DFT results

At the r2SCAN meta-GGA level, a neutral $\mathrm{V_{Ir}}$ center in monoclinic intermetallic IrSn$_4$ (No. 12) (30 atoms/cell) shows a mean outward relaxation of the nearest neighbours around the defect of -0.051 angstrom and a maximum atomic displacement in the host lattice of 0.111 angstrom.

At the HSE06 hybrid DFT level, VPt2Pd6 (Fmmm) shows a density of states within about 0.2 eV of the Fermi energy of 0.657 states/eV per atom.